We ran PET-OMat-S (machine-learned potential) on GaAlNP [P3m1] and found that its ΔHf is -0.5 eV/atom.
When Al_Si in willemite-II silicon nitride (8.33% Al) is calculated with PBEsol, the length of lattice vector a is 6.487 Å, the avg. dopant–NN distance (4 neighbors) is 1.859 Å and the volumetric strain based on volume per atom is 1.515 %.
When Al substituting for Sn in Ti6BSn2 [P-62m] (1 in 6) is calculated with LDA, the near-Fermi-level density of states (DOS, window half-width ≈ 0.4 eV) is 0.900 states/eV per atom.
When a neutral Hf vacancy in HfZrSe4 [P-3m1] (24-atom cell) is calculated with PBE+D3(BJ) (remark: doubtful), the net spin magnetic moment per cell is 1.98 μ_B and the largest on-site spin moment is 0.143 μ_B.
We ran r2SCAN on the (001) surface of alpha-cristobalite GeO2 [P41212] (14.4 Å film) and found that its surface energy per unit area is 1.7 J m-2.
When neutral V_Te in HfTeS2 [P21/m] (32-atom cell, from the pure elements) is calculated with PET-OMat-S (machine-learned potential) (remark: doubtful: it includes the strain energy of another functional's geometry), the defect formation energy is -0.4 eV.
When the (0 1 0) facet of FeNiB2 [Pmn21] (15.3 Å film) is calculated with PBEsol (remark: doubtful), the work function φ is 4.5 eV.
When the (11-20) facet of Al4C2Si [R-3m] (5.3 Å film) is calculated with vdW-DF-cx, the near-Fermi-level density of states (DOS, window half-width ≈ 0.2 eV) is 0.102 states/eV per atom.
We ran PBEsol on Ga2Al2AsP3 [Fmm2] and found that its density ρ is 3.591 g cm⁻³, its mean nearest-neighbor separation is 2.372 Å, its length of lattice vector a is 7.790 Å, its unit-cell parameter b is 7.793 Å, its cell parameter along the c axis is 11.01 Å and its average distance d_avg from P to the 4 nearest atoms is 2.368 Å.
We ran PET-OMAD-S (machine-learned potential) on Hf3Ti2SiC6 [P31m] and found that its volume is 13 Å3/atom.
We ran r2SCAN on K3AuGe4 [Pmmn] and found that its ΔHf is -0.3 eV/atom.
We ran HSEsol on Pd_Pt in rubidium tetrachloroplatinate [P4/mmm] (1 in 4) and found that its calculated largest spacing between adjacent energy levels near the Fermi level is 3.025 eV and its calculated HOMO-LUMO gap is 3.025 eV.